Computed values

| formula | space group | case | theory | quadrupole coupling eQVzz/h of ²⁷Al [MHz] | field-gradient asymmetry η | net spin on the atom (in its Voronoi cell) [electrons] | net s spin on the atom (in its PAW sphere) [electrons] | net p spin on the atom (in its PAW sphere) [electrons] | net d spin on the atom (in its PAW sphere) [electrons] |
|---|---|---|---|---|---|---|---|---|---|
| α-Al2O3 | R-3c | Ca on Al's site next to Ca on Al's site, charge -1, spin 1/2, about C1 symmetry, nucleus: Al with 6 O at 1.82 to 1.97 Å, 1.92 Å from the atom with the most spin | hybrid DFT (HSE06) | 3.75 | 0.08 | -0.008 | -0.002 | -0.004 | -0.002 |